Task: estimate the DFT (PBEsol) result for cubic LuCu₅ in #216.
Answer: D(E) averaged from about 0.4 eV below to about 0.4 eV above EF 0.491 states/eV per atom

Q: What does DFT (r2SCAN) give for monoclinic Zr₂NbCN₂ in #8?
A: The D(E) averaged from about 0.4 eV below to about 0.4 eV above EF is 0.441 states/eV per atom.